| formula | system | theory | d_min(H–Rh), adsorbate H to surface Rh [Å] |
|---|---|---|---|
| atomic H coadsorbed with 9.4 preadsorbed NH per nm² on Rh(211) | lateral cell area: 1.07 nm² | rev-vdW-DF2 | 1.74 |